At the PBEsol level, the (100) surface of CaRhNiSi2 (I-4m2) (4.0 Å film) shows a γ_surf of 1.63 J/m2. At the SevenNet-l3i5 (machine-learned potential) level, the RbCuF3 (100) surface (I4/mcm, No. 140) (5.9 Å thick) shows a γ_surf of 0.21 J/m2. At the r2SCAN level, the ordered In0.5Ga0.5P (11-20) surface (R-3m, No. 166) (8.0 Å thick) shows a γ_surf of 0.75 J/m2. At the PBEsol level, the LaPd4Sn6 (001) surface (I-42m, No. 121) (15.0 Å thick) shows a γ_surf of 0.65 J/m2. At the HSE06 level, the Zr5Fe4Co (110) surface (P4/mmm, No. 123) (4.4 Å thick) (remark: doubtful: it includes the strain energy of another functional's geometry) shows a γ_surf of 1.66 J/m2. At the r2SCAN level, the (010) surface of Hf3Pd2NiGaAl2 (Amm2) (12.2 Å film) shows a γ_surf of 2.15 J/m2. According to r2SCAN, the Ag3Sn4 (001) surface (C2/m, No. 12) (11.1 Å thick) has a γ_surf of 0.59 J/m2. According to PBEsol, the InAl2BAs4 (11-20) surface (R3m, No. 160) (5.9 Å thick) has a γ_surf of 0.49 J/m2. At the MEAM (force field) level, the (110) surface of Fe2Al (I41/amd) (3.8 Å film) shows a γ_surf of 2.04 J/m2. According to r2SCAN+D3(BJ)-ATM, the Zr8N3O2 (110) surface (C2/m, No. 12) (16.5 Å thick) has a γ_surf of 2.13 J/m2. According to WC, the Co3Ag (11-20) surface (P-6m2, No. 187) (3.9 Å thick) (remark: doubtful: it includes the strain energy of another functional's geometry) has a γ_surf of 2.60 J/m2. At the PBEsol level, the Ti3ZnAl2 (110) surface (P4/mmm, No. 123) (7.9 Å thick) shows a γ_surf of 1.86 J/m2. At the r2SCAN level, the Tl2SeI4 (101) surface (I4/mmm, No. 139) (11.7 Å thick) shows a γ_surf of 0.07 J/m2. At the LDA level, the CaTiF6 (100) surface (C2/m, No. 12) (12.3 Å thick) (remark: doubtful: it includes the strain energy of another functional's geometry) shows a γ_surf of 0.36 J/m2. At the r2SCAN+SOC level, the (110) surface of Ca2Pd2Au3 (C2/m) (12.0 Å film) shows a γ_surf of 1.12 J/m2. At the LDA level, the (110) surface of Cu2O3 (Fdd2) (14.9 Å film) (remark: doubtful: it includes the strain energy of another functional's geometry) shows a γ_surf of 1.68 J/m2.